First-principles data

| compound | system | method | result |
|---|---|---|---|
| gaseous Pd(CO)2 | name: dicarbonylpalladium | ωB97M-V//ωB97X-D3(BJ) | Pd 4d weight in the hole orbital created by vertical ionization 64 %; Pd 5s weight in the hole orbital created by vertical ionization 12 %; C 2p weight in the hole orbital created by vertical ionization 9 %; C 2s weight in the hole orbital created by vertical ionization 8 %; proportion of the orbital vacated on vertical ionisation lying outside the occupied shells of the free atoms 6 %; rms radius of the hole orbital for vertical ionization 1.4 Å |
| gaseous Pd(OAc)2 | name: bis(acetato)palladium | ωB97M-V//ωB97X-D3(BJ) | Pd 4d weight in the hole orbital created by vertical ionization 74 %; O 2p weight in the hole orbital created by vertical ionization 16 %; rms radius of the hole orbital for vertical ionization 1.3 Å |